DFT results

compound, symmetry, theory, result
rhombohedral Mn5 Ni1 O24 P6, "R3, #146", r²SCAN+U shifted to the HSE06 gap, long-wavelength refractive index 2.09; optical permittivity ε_opt 4.36; refractive index n (λ = 589 nm) 2.14; zero-frequency electronic birefringence Δn(0) 0.089; double refraction for 589 nm light 0.024; direct absorption edge (α = 1 μm⁻¹) 1.51 eV
monoclinic sodium zirconium vanadium selenide Na3ZrV2Se6, "C2/m, #12", r²SCAN, Zr 4d orbital occupancy per atom 2.6; V 3d orbital occupancy per atom 3.7; occupied V 3d band centre relative to the VBM -1.35 eV; Se 4p orbital occupancy per atom 4.9; occupied Se 4p band centre relative to the VBM -2.91 eV